Simulation summary

HSEsol predicts that a (1 0 0) slab of CuTa$_2$O$_6$ (Imm2) (thickness t = 5.7 Å) has an E$_{vac}$ − E$_{VBM}$ of 7.7 eV.
vdW-DF predicts that Y$_2$IrNi (P2$_1$/m) (remark: doubtful: it includes the strain energy of another functional's geometry) has a formation energy per atom of -0.8 eV per atom.
N12-SX predicts that LuHOSe (P2$_1$/m) has a calculated smallest valence-to-conduction band gap at the same k-point of 3.717 eV.
LDA gives the Pb$_{\mathrm{In}}$ defect in InF$_3$ (R$\bar{3}$c) (-1.5% biaxial strain in the (0001) plane, 1/8 doping) a total magnetic moment per cell of 0.965 μ_B and a maximum spin magnetic moment on a single atom of 0.194 μ_B.
PBEsol gives a (1 0 1) slab of Ta$_3$WMo$_2$ (P4/mmm) (thickness t = 6.1 Å) a surface energy σ of 3.5 J m-2.
rVV10 gives Hf3ZrCl8 (Cm) an avg. distance from Zr to its 6 NNs of 2.635 Å and an avg. distance from Hf to its 6 NNs of 2.614 Å.
MACE-MPA-0 (machine-learned potential) gives La$_2$YLu$_3$O$_9$ (P3m1) a C11 of 194.0 GPa, a C12 of 148.6 GPa, a C13 of 88.51 GPa, a C33 of 158.1 GPa and a C44 of 65.33 GPa.
MS2 predicts that the Ga$_{\mathrm{Pt}}$ defect (site 2 of 2) in HfSnPt$_2$Se$_8$ (P2/m) (1 out of 4) has a calculated largest energy gap near the Fermi level of 0.303 eV and a calculated energy of the lowest unoccupied state relative to the highest occupied state of 0.000 eV.